{"formula": "tetragonal GePd8", "sg": "I4/mmm, no. 139", "xc": "DFT (PBEsol)", "elastic tensor component C33 [GPa]": 227.2, "elastic tensor component C44 [GPa]": 70.14, "Poisson's ratio ν_H in the Hill approximation": 0.400, "aggregate compressional wave velocity V_P [km s⁻¹]": 4.667, "polycrystalline transverse sound velocity [km s⁻¹]": 1.909, "Debye temperature from elastic wave velocities [K]": 264.0}